Simulation summary

monoclinic CoNi$_{2}$Pt$_{3}$ [No. 12], -0.75% (001) biaxial strain; EAM (force field); E$_{strain}$ 1.022 meV per atom; average in-plane stress (tensile positive) -1.731 GPa